r2SCAN meta-GGA gives Mn3Pt4Cu (space group Pmmm) a net magnetic moment μ of 0.57 μB per atom.

r2SCAN meta-GGA predicts that tetragonal CoPdIn₂ (space group P4/mmm) has a net magnetic moment μ of 0.32 μB per atom.

r2SCAN meta-GGA gives Nb6VPd (space group I4/mmm) a net magnetic moment μ of 0.00 μB per atom.

r2SCAN+rVV10 gives monoclinic Tl₂PaNpSe₄ (space group P2/m) a net magnetic moment μ of 0.00 μB per atom.

r2SCAN meta-GGA predicts that tetragonal CaFe₂P₂ (space group I4/mmm) has a net magnetic moment μ of 0.00 μB per atom.

r2SCAN meta-GGA predicts that PuMg2H7 (space group P41212) has a net magnetic moment μ of 0.50 μB per atom.

r2SCAN+rVV10 gives YMnB (space group P4/nmm) a net magnetic moment μ of 0.69 μB per atom.

r2SCAN meta-GGA gives Li7NpSe6 (space group R3) a net magnetic moment μ of 0.00 μB per atom.

r2SCAN+rVV10 predicts that orthorhombic NiMn₂Te₂ (space group Ibam) has a net magnetic moment μ of 0.00 μB per atom.

r2SCAN meta-GGA gives tetragonal CrAu₆Zn (space group P4/mmm) a net magnetic moment μ of 0.00 μB per atom.

r2SCAN meta-GGA gives hexagonal TiCo₆Si₆ (space group P6/mmm) a net magnetic moment μ of 0.07 μB per atom.

r2SCAN+rVV10 predicts that trigonal Ce₂UP₃ (space group P3̄m1) has a net magnetic moment μ of 0.12 μB per atom.